Task: estimate the r²SCAN result for tetragonal La₂RuAuN (No. 123).
Answer: unscreened intraband plasma energy 4.39 eV, minimum Drude plasma frequency over polarization directions 4.30 eV, lowest plasmon energy ħω_pl 11.77 eV, −ε_1/ε_2 at 633 nm 0.23, solar absorptance of an opaque sample 43 % and luminous transmittance of a 10 nm thick film 30 %

Q: What does r²SCAN+rVV10 give for monoclinic Y₆Ge₂TeSe₃ (No. 12)?
A: The optical dielectric constant (real part, 633 nm) is 4.7 and the dielectric loss factor ε″ at 633 nm wavelength is 8.6.

Q: What does r²SCAN give for tetragonal barium calcium tungstate (No. 87)?
A: The 5p-projected electron count per Ba site in the occupied bands is 5.9, the centroid of the occupied Ba 5p PDOS (E_VBM = 0) is -10.64 eV, the 5d-projected electron count per W site in the occupied bands is 3.1, the centroid of the occupied W 5d PDOS (E_VBM = 0) is -3.78 eV, the 2p-projected electron count per O site in the occupied bands is 5.1 and the centroid of the occupied O 2p PDOS (E_VBM = 0) is -1.75 eV.

Q: What does r²SCAN give for monoclinic MgIn₄Ga (No. 12)?
A: The lightness (L*) is 96, the a* (CIELAB colour) is 0.00, the CIELAB b* (+ yellow, − blue) is 0.00 and the CIELAB chroma C* is 0.00.